Simulation summary

| crystal | symmetry | system | functional | remark | result | measured |
|---|---|---|---|---|---|---|
| MgBe2Sc2Ti2O10 | No. 14 | - | r²SCAN | - | mass density 3.76 g/cc; E_hull (compound itself excluded from the hull) 6 meV per atom; cohesive energy (E_coh) 6.62 eV atom⁻¹ | - |
| Lu4HfGe2O12 | No. 12 | temperature: 300 | r²SCAN | - | largest principal value of the r2SCAN BTE lattice thermal conductivity tensor at 300 K 14.08 W m⁻¹ K⁻¹; mean κ_lat at 300 K with no phonon–isotope scattering (r2SCAN phonon BTE) 12.98 W m⁻¹ K⁻¹; relative weight of four-phonon processes in the scattering of heat-conducting phonons at 300 K (r2SCAN Boltzmann transport) 3.1 %; r2SCAN BTE mean free path Λ50 at 50% thermal conductivity accumulation at 300 K 94.5 nm; phononic thermal conductivity κph parallel to the crystallographic a axis at 300 K from the BTE at the r2SCAN level 12.66 W m⁻¹ K⁻¹; r2SCAN lattice thermal conductivity κL in the b direction at 300 K from the phonon Boltzmann equation 14.08 W m⁻¹ K⁻¹ | - |
| NbMoSi4 | No. 123 | - | r²SCAN, with independent particles | - | extinction coefficient k of the film at 365 nm 2.39; index of refraction of the film at 365 nm 4.15 | - |
| Gd2O3 | No. 2 | - | r²SCAN | - | mass density 8.34 g/cc; E_hull (compound itself excluded from the hull) 30 meV per atom; cohesive energy (E_coh) 7.00 eV atom⁻¹ | Gd2O3 (Ia-3): density 7630 kg/m³ |
| BAsO3 | No. 198 | - | r²SCAN | without LO-TO splitting | highest-frequency Γ mode without LO–TO splitting 1396 cm^-1 | - |
| Ti6IrNbO16 | No. 12 | - | r²SCAN+U | - | mass density 5.37 g/cc | - |
| MgBe2O3 | No. 60 | - | r²SCAN | - | phononic thermal conductivity κph parallel to the crystallographic a axis at 300 K from the BTE at the r2SCAN level 15.42 W m⁻¹ K⁻¹; r2SCAN lattice thermal conductivity κL in the b direction at 300 K from the phonon Boltzmann equation 17.67 W m⁻¹ K⁻¹; c-axis lattice thermal conductivity at 300 K from the Boltzmann transport equation with r2SCAN 17.24 W m⁻¹ K⁻¹; r2SCAN BTE mean free path Λ50 at 50% thermal conductivity accumulation at 300 K 66.9 nm; mean κ_lat at 300 K with no phonon–isotope scattering (r2SCAN phonon BTE) 16.99 W m⁻¹ K⁻¹; relative weight of four-phonon processes in the scattering of heat-conducting phonons at 300 K (r2SCAN Boltzmann transport) 8.8 % | - |
| Al6Sb4Te3 | No. 9 | - | r²SCAN+rVV10 | - | shear elastic modulus 25 GPa; Young's modulus 63 GPa | - |
| LuCu3In2O6 | No. 12 | temperature: 300, grain: 50, mass of: Lu, mass: 114.8 | Boltzmann equation in the hybrid HSE06, with Lu's mass set to 114.8 | - | HSE06 Boltzmann-transport mean phonon thermal conductivity at 300 K with mass substitution on one element 25.64 W m⁻¹ K⁻¹; κL along the highest-κL direction with one element's mass modified (BTE, HSE06, 300 K) 37.83 W m⁻¹ K⁻¹; smallest principal value of the HSE06 BTE lattice thermal conductivity tensor at 300 K with the mass of one element artificially altered 19.12 W m⁻¹ K⁻¹; κph along the most conductive direction divided by κph along the least conductive at 300 K (Peierls–Boltzmann equation, HSE06, one element's mass artificially changed) 1.98; isotopically pure κ_lat at 300 K (orientational average, phonon BTE, HSE06, mass substitution on one element) 25.98 W m⁻¹ K⁻¹; mean relative phonon linewidth at 300 K (BTE, HSE06, one element's mass changed) 1.30 % | - |
| Li5RhIr4 | No. 187 | - | r²SCAN+rVV10 | - | mass density 11.48 g/cc; E_hull (compound itself excluded from the hull) 34 meV per atom; cohesive energy (E_coh) 4.62 eV atom⁻¹; total DOS at the Fermi energy 0.55 per eV per atom | - |
| Pt2ZrSe4 | No. 88 | - | r²SCAN+rVV10 | - | mean atomic volume 20.6 Å³ per atom | - |
| Li2LaScCd2Sb2As2 | No. 164 | - | GGA-PBEsol | - | total magnetic moment per atom 0.00 μ_B/atom | - |